Task: estimate the Boltzmann transport with scattering in proportion to the density of states (r2SCAN's bands fitted to HSE06's, with spin-orbit coupling) result for lanthanum antimonide [P-6m2, #187].
Answer: Seebeck coefficient α (no doping, 600 K, 1/τ ∝ DOS) 75 μV/K, S (n-type, 10²⁰ cm⁻³, 600 K, τ ∝ 1/DOS) 7 μV/K and Seebeck coefficient at 600 K and a hole concentration of 10²⁰ cm⁻³ (scattering rate proportional to the DOS) 45 μV/K

Q: What does Boltzmann transport with scattering in proportion to the density of states (r2SCAN's bands fitted to HSE06's, with spin-orbit coupling) give for Li4Ti4Ni5Ge5 [I-4, #82] (temperature: 600, bands: hse06)?
A: The Seebeck coefficient α (no doping, 600 K, 1/τ ∝ DOS) is 130 μV/K.